DFT results

At the LDA on r²SCAN+rVV10 geometries level, a shorted capacitor of wurtzite Al0.67Sc0.33N (0001) between Ti-ended TiN(111) electrodes (8 cation planes thick, ordered alloy with zigzag chains of the rarer cation, rock-salt TiN strained to fit the film, single domain, with 1/3 N added for each outermost cation at its top interface, polarized away from the top interface) (remark: not checked against measurements; the electrode is strained by up to 5.6%; an interface reacted; includes any change in the interface's reconstruction) shows an energy change from the stoichiometric interface (relative to N2 at 0 K, uncorrected) of -1.48 eV per N added.